Calculated properties

Within PET-OMat-S (machine-learned potential), Co3Ni2Si10 in C2/m is found to have an enthalpy of formation of -0.44 eV atom⁻¹.
Within DFT (PBE), ZrZnP in P$\bar{6}$2m is found to have a volume per atom of 16.2 Å³ per atom.
HfZrSn$_{2}$S$_{8}$ in Pm ((001) biaxial strain, ε$_{∥}$ = +2%, ε$_{⊥}$ = 0) was studied in HSE06+D3(BJ)-ATM, where its calculated energy band gap equals 1.70 eV.
Within r2SCAN meta-GGA, Sr$_{2}$PbSnO$_{6}$ in Fm$\bar{3}$m (remark: doubtful) is found to have a harmonic average of the effective mass of holes over crystal directions of 1.089 m₀.